Relaxed structures from a DFT study of Ti substituting for Ni at the Σ5 (310)[001] symmetric tilt grain boundary in fluorite NiSi2

They can include metastable forms and reference structures, such as a clean host or a free molecule. Learned potentials proposed many of the starting structures, and made any amorphous part.

A slab (Ni55Si112Ti), relaxed in r2SCAN with the first 26 atoms held:
168
Lattice="5.3861 8.5162 0 -5.3861 8.5162 0 0 0 37.64" pbc="T T F"
Ni -0.23 6.217 18.13
Ni -0.23 14.733 18.13
Si -4.056 10.479 18.212
Si 1.33 10.479 18.212
Si -1.439 10.577 18.234
Si 3.947 10.577 18.234
Si -1.525 4.531 19.101
Si -1.525 13.046 19.101
Si 1.354 4.805 19.171
Ni -2.628 8.946 19.198
Ni 2.758 8.946 19.198
Si 1.354 13.321 19.171
Ni -4.043 7.02 19.839
Si -1.496 6.996 19.829
Ni 1.343 7.019 19.839
Si 3.89 6.996 19.829
Si 0.082 2.97 19.974
Si 0.082 11.487 19.974
Ni -2.606 5.163 21.07
Ni 2.78 5.162 21.07
Si -3.947 8.991 21.174
Si 1.439 8.991 21.174
Si -1.452 9.127 21.224
Si 3.934 9.127 21.224
Ni 0.034 2.175 22.011
Ni 0.034 10.691 22.011
Si 2.554 4.209 6.508
Si 2.555 12.725 6.508
Si 1.26 2.431 7.277
Si 1.259 10.947 7.277
Si -0.974 3.22 7.65
Si -0.975 11.736 7.651
Si 0.85 4.914 8.06
Si 0.85 13.43 8.06
Ni -0.115 0.995 8.221
Ni -0.115 9.511 8.221
Si -4.033 7.878 8.911
Si -1.598 7.871 8.908
Si 1.353 7.878 8.911
Si 3.788 7.871 8.908
Ni -2.833 12.038 9.004
Ni 2.554 12.038 9.004
Ni -0.075 6.219 9.739
Ni -0.075 14.735 9.739
Si -4.157 10.374 9.834
Si -1.477 10.365 9.805
Si 1.23 10.374 9.834
Si 3.909 10.366 9.805
Si -1.467 4.525 10.548
Si -1.467 13.041 10.549
Si 1.225 4.483 10.595
Si 1.225 12.999 10.595
Ni -2.823 8.768 10.792
Ni 2.563 8.769 10.792
Si -1.448 7.043 11.4
Si 3.938 7.043 11.4
Si -4.187 7.05 11.441
Si 1.199 7.051 11.441
Ni -0.121 2.787 11.505
Ni -0.121 11.303 11.505
Ni -2.819 5.379 12.317
Ni 2.567 5.379 12.317
Si -4.18 9.617 12.386
Si -1.467 9.634 12.374
Si 1.206 9.618 12.386
Si 3.919 9.634 12.374
Si -1.483 3.672 13.129
Si 1.234 3.669 13.149
Si -1.483 12.188 13.128
Si 1.234 12.186 13.149
Ni -0.151 7.904 13.173
Ni -0.151 16.42 13.173
Si -1.508 6.243 14.02
Si 1.222 6.242 14.004
Si 3.877 6.243 14.021
Si 1.222 14.758 14.003
Ni -2.815 10.507 14.057
Ni 2.571 10.507 14.058
Ni -0.132 4.534 14.8
Ni -0.133 13.05 14.8
Si -4.182 8.796 14.866
Si -1.473 8.793 14.881
Si 1.204 8.796 14.866
Si 3.913 8.793 14.881
Si -1.454 2.858 15.702
Si 1.209 2.863 15.707
Ni -2.866 7.132 15.729
Ni 2.52 7.133 15.729
Si -1.454 11.374 15.702
Si 1.209 11.38 15.707
Ni -0.098 1.147 16.545
Si -1.5 5.408 16.483
Si 1.181 5.405 16.519
Ni -0.098 9.664 16.545
Si -1.5 13.924 16.483
Si 1.181 13.921 16.519
Ni -2.83 12.257 17.337
Ni 2.555 12.258 17.337
Si -1.476 7.993 17.391
Si 3.911 7.993 17.392
Si -4.136 7.938 17.601
Si 1.249 7.939 17.601
Si -4.005 6.66 22.084
Si 1.385 6.66 22.08
Si -1.296 6.676 22.177
Si 4.08 6.679 22.175
Si -1.33 3.995 22.71
Si 1.428 4.004 22.695
Si -1.331 12.515 22.693
Si 1.425 12.515 22.711
Ni -2.644 8.31 23.073
Ni 2.74 8.298 23.087
Ni 0.063 5.711 23.713
Si -3.996 10.03 23.734
Si 1.383 10.016 23.739
Ni 0.039 14.228 23.712
Si -1.301 10.033 23.757
Si 4.091 10.02 23.763
Ni -2.649 11.741 24.546
Si -4.008 7.399 24.637
Ni 2.735 11.713 24.557
Si -1.281 7.411 24.663
Si 1.384 7.402 24.668
Si 4.098 7.414 24.693
Ni 0.069 0.624 25.434
Si -1.292 4.85 25.377
Si 1.402 4.874 25.404
Ni 0.041 9.14 25.434
Si -1.306 13.392 25.398
Si 1.386 13.365 25.381
Si 1.411 2.318 26.248
Si -1.314 10.833 26.248
Si -1.315 2.308 26.276
Ni -2.648 6.509 26.282
Si 1.411 10.825 26.278
Ni 2.74 6.545 26.378
Ni 0.046 3.982 27.056
Si -3.964 8.251 27.111
Si -1.325 8.251 27.111
Si 1.359 8.315 27.103
Si 4.129 8.315 27.105
Ni 0.043 12.499 27.056
Ni -2.641 9.936 27.88
Ni 2.745 9.96 27.921
Si 1.317 5.616 28.002
Si -1.298 5.657 27.966
Si -1.224 14.132 28.003
Si 1.392 14.17 27.967
Ni 0.007 7.402 28.688
Ni 0.089 15.914 28.691
Si 1.451 3.156 28.817
Si -1.357 11.676 28.825
Si -1.31 3.144 28.88
Si 1.407 11.659 28.875
Ti 2.742 7.451 29.193
Ni 2.736 4.825 29.64
Ni -2.645 4.859 29.584
Si -3.972 9.104 29.712
Si -1.318 9.107 29.721
Si 1.242 9.175 29.907
Si 4.238 9.181 29.906
Ni 0.148 2.314 30.353
Ni -0.047 10.831 30.354
Si -4.005 6.484 30.474
Si -1.287 6.485 30.47
Si 1.038 6.251 30.578
Si -0.946 14.756 30.581
Ni -2.647 8.097 31.172
